- RbAgUS3 (space group Cmcm, orthorhombic): r2SCAN+rVV10 Rb-site Vzz 2.44 ×10²¹ V/m², EFG asymmetry parameter η at the Rb site 0.06, absolute value of eQV_zz/h at the rubidium nucleus 7.89 MHz, highest Rb NQR frequency 3.95 MHz, Ag-site Vzz -4.31 ×10²¹ V/m², EFG asymmetry parameter η at the Ag site 0.33
- Rb3Y3ThTe8 (space group R-3m, rhombohedral): r2SCAN+rVV10 Rb-site Vzz -3.11 ×10²¹ V/m², EFG asymmetry parameter η at the Rb site 0.50, absolute value of eQV_zz/h at the rubidium nucleus 10.0 MHz, highest Rb NQR frequency 5.23 MHz, Y-site Vzz 0.159 ×10²¹ V/m², EFG asymmetry parameter η at the Y site 0.57
- Sc2CuGe2 (space group P4/mbm, tetragonal): DFT-r2SCAN Sc-site Vzz -2.01 ×10²¹ V/m², EFG asymmetry parameter η at the Sc site 0.66, absolute value of eQV_zz/h at the scandium nucleus 10.7 MHz, highest Sc NQR frequency 2.19 MHz, Cu-site Vzz -1.44 ×10²¹ V/m², EFG asymmetry parameter η at the Cu site 0.00
- CsTlW2O8 (space group P-3m1, trigonal): DFT-r2SCAN Cs-site Vzz -4.95 ×10²¹ V/m², EFG asymmetry parameter η at the Cs site 0.00, absolute value of eQV_zz/h at the cesium nucleus 0.411 MHz, highest Cs NQR frequency 0.088 MHz, Tl-site Vzz -4.66 ×10²¹ V/m², EFG asymmetry parameter η at the Tl site 0.00
- Ca3Pd4Ge2 (space group C2/m, monoclinic): DFT-r2SCAN Ge-site Vzz 7.77 ×10²¹ V/m², EFG asymmetry parameter η at the Ge site 0.17, absolute value of eQV_zz/h at the germanium nucleus 36.8 MHz, highest Ge NQR frequency 6.12 MHz
- KSi (space group I41/acd): DFT-r2SCAN Si-site Vzz -1.22 ×10²¹ V/m², EFG asymmetry parameter η at the Si site 0.68
- YScAsTe (space group R3m): r2SCAN+rVV10 Y-site Vzz -1.58 ×10²¹ V/m², EFG asymmetry parameter η at the Y site 0.00, Sc-site Vzz 0.14 ×10²¹ V/m², EFG asymmetry parameter η at the Sc site 0.00, absolute value of eQV_zz/h at the scandium nucleus 0.764 MHz, highest Sc NQR frequency 0.164 MHz
- CuZnPdO4 (space group Imma, orthorhombic): r2SCAN+U Cu-site Vzz -15.9 ×10²¹ V/m², EFG asymmetry parameter η at the Cu site 0.05, absolute value of eQV_zz/h at the copper nucleus 84.6 MHz, highest Cu NQR frequency 42.3 MHz, Zn-site Vzz 1.16 ×10²¹ V/m², EFG asymmetry parameter η at the Zn site 0.02